r2SCAN predicts that the (100) surface of CoCu2 (space group I4/mmm) (3.7 Å film) has a calculated band gap E_g of 0.00 eV.

PBEsol predicts that a substitutional cadmium impurity at the sodium site (site 1 of 2) in tetragonal sodium octafluoroprotactinate(V) (space group I4/mmm) (substituted fraction x = 1/6) has a calculated largest energy gap near the Fermi level of 4.747 eV and a calculated highest occupied to lowest unoccupied eigenvalue gap of 0.000 eV.

AM05 gives rhombohedral C2SiW (space group R3m) a DOS within ~0.4 eV of E_F of 0.413 states/eV per atom.

PBE+D3(BJ) predicts that a sheet of trigonal vanadium diselenide (space group P-3m1) (thickness of 2 layers) (remark: not the ground state) has a magnetic moment of 0.14 μB/atom.

PBEsol predicts that Cu2ICl (space group P-4m2) (remark: doubtful) has a static refractive index n(0) averaged over directions of 2.528.

r2SCAN gives B3 magnesium oxide a ΔH_f of -2.89 eV/atom. Measurements on MgO (phase not stated) find a formation enthalpy of -146.1 kcal/mol, or -3.168 eV/atom (291 K, possibly amorphous, state uncertain).

HSE06@PBE gives a sheet of monoclinic Bi3Sb3Se4Te5 (space group Cm) (1 ML) (remark: doubtful) an ionisation energy of 5.30 eV.

PBE+D3(BJ) gives a sheet of monoclinic tantalum tungsten sulfide (TaWS4) (space group C2/m) (1 ML) an energy of cleavage of 0.58 J/m².

GW (G₀W₀@PBE) predicts that monoclinic MoSSe5Te2W3 (space group Pm) has a calculated band gap E_g of 1.06 eV.

r2SCAN gives O substituting for N (site 4 of 4) in Pb3Hf3N8 (space group Imm2) (1 in 16) (remark: doubtful: it includes the strain energy of another functional's geometry) a substitution energy E_sub of -3.33 eV.

PBE predicts that trigonal Ge3Si4Sn (space group P3m1) has a unit-cell parameter a of 4.035 angstrom, a c of 13.29 angstrom, a D_calc of 3.979 g/cm³, an average nearest-neighbor distance of 2.436 angstrom and an average distance between Ge and its 4 nearest neighbours of 2.481 angstrom.

PBEsol gives the neutral aluminum vacancy in wurtzite aluminum phosphide (36 atoms per supercell) (remark: doubtful: the moment doesn't fit the electron count, so bands are partly filled on this k-mesh) a cell spin magnetic moment of 1.141 Bohr magnetons and a maximum atom-resolved spin moment of 0.223 Bohr magnetons.